Computed values

Task: estimate the HSE06 ΔSCF on r2SCAN geometries result for a Ga atom (with a share of the trapped electrons; neighbours O at 1.90, 1.95 and 1.95 Å; nearest metal In at 2.92 Å; 1.5 Å from the defect) at an O vacancy (charge 0; the missing O was bonded to 1 In, 1 Ga and 2 Zn; nearest metals Ga at 1.5 Å, In at 1.9 Å, Zn at 2.2 Å, Zn at 2.5 Å and In at 3.5 Å) in amorphous InGaZnO$_{4}$ quenched at 270 K/ps (remark: not checked against measurements; a learned potential made the glass).
Answer: Ga 2p BE shift vs. mean Ga BE of the defect-free film -0.25 eV